Computed values

amorphous Ga₂O₃, O atom (bonded to 3 Ga; 3.90 Å from the defect) at an O vacancy (charge +2; the missing O was bonded to 4 Ga; nearest metals Ga at 2.1 Å, Ga at 2.1 Å, Ga at 2.3 Å, Ga at 2.4 Å and Ga at 3.1 Å) by r2SCAN meta-GGA (remark: not checked against measurements; a learned potential made the glass; without the cell's charged background, about 0.2 eV higher per unit of positive charge; with the core hole its sign may differ) -> ΔEB(O 1s, initial state) with respect to the pristine-film O average 0.16 eV, initial-state O 1s core-level binding energy shift relative to the same atom in the defect-free structure 0.24 eV
dimolybdenum carbide (Mo₂C) (#60), V_C–S complex by RPBE on rescaled r²SCAN geometries (remark: not checked against measurements; the lowest interstitial has a host atom off its site, which may take a high barrier to reach; in the undisturbed crystal it would dissolve less, bind to vacancies more strongly and perhaps move faster) -> log10 of the vacancy-to-host-atom ratio at which half of the sulfur is trapped at 100 °C -26.7, log10 of the vacancy-to-host-atom ratio at which half of the sulfur is trapped at 400 °C -14.7, log10 of the vacancy-to-host-atom ratio at which half of the sulfur is trapped at 800 °C -9.1
unsupported (101) thin film of I41/amd anatase TiO₂ with a thickness of 6 metal-atom layers, 2 × 1 lateral supercell, no passivation, Mg_Ti ×1 and V_O ×1 per 39 Å² cell, dopants in the outermost cation plane by PBEsol on r²SCAN+rVV10 geometries (remark: not checked against measurements) -> solution energy (taking up rock-salt MgO and giving off rutile TiO2) 0.745 eV per Mg, change in vacuum-level offset upon doping (face nearer the dopants minus far face) -0.51 eV
SiH₂F-SiH₃ + OH⁻ + N(CH₃)₄⁺ (aqueous Si–Si cleavage, Si cluster model), 3 additional explicit water molecules, 1 M preassociated etchant, associative pathway by PBE0-D3(BJ)/SMD//B3LYP-D4 (remark: this method missed its lab check; rough, as its top isn't a saddle) -> largest free energy barrier at 25 °C measured from the reactants or any preceding minimum 27.0 kJ/mol, log10 of the per-bond transition state theory rate in s⁻¹ at 25 °C with 1 M preformed etchant complex 8.1
tantalum monocarbide (TaC) (#225), Pd diffusing interstitially by r2SCAN meta-GGA -> Bader charge of Pd in the lowest-energy configuration -0.95 e, magnetic moment of Pd in the lowest-energy state 0 μB, defect-induced volume change upon relaxation, lowest-energy state 22.1 Å^3, nearest palladium-carbon separation in the lowest-energy state 2.04 Å, nearest palladium-tantalum separation in the lowest-energy state 2.47 Å
2H-WSe₂ (P63/mmc) with a substitutional Hf_W density of 6.7×10²⁰ cm⁻³ (4.17% of the W sublattice), neutral dopants periodically arranged in the layered bulk, cell fixed to the undoped r2SCAN+rVV10 one, spin-orbit interaction omitted by LAK on r²SCAN+rVV10 geometries (remark: not checked against measurements) -> distance of the Fermi level below the top of the valence band when as many holes are added to the undoped host's rigid bands 0.399 eV, Fermi-level DOS of the undoped crystal in the rigid-band approximation (RBA) at the same hole density p 8.6e+21 per eV per cm³
bare TiN(100), band of the Ti-Cl stretch of Cl bonded to Ti (one mode per cell) at the reacting site after the step HfCl4 → HfCl3* + Cl*, cell area 1.2 nm² by rev-vdW-DF2 (remark: such values missed their lab check in r2SCAN+rVV10; the product may have lower forms; less sure, as it couples to atoms that were held) -> harmonic vibrational wavenumber ν̃ 307 1/cm
ordered PbZr₀.₅Ti₀.₅O₃ (#160), Ir at the Ti position by r2SCAN meta-GGA (remark: this charge state isn't settled) -> Bader charge of the Ir atom in charge state +4 2.41 e